Computed values

PdSi (Pnma), Cl at a vacancy of Si near Si on Pd's site by RPBE (remark: not checked against measurements) -> formation energy relative to that of off-center Cl on Pd's site -0.52 eV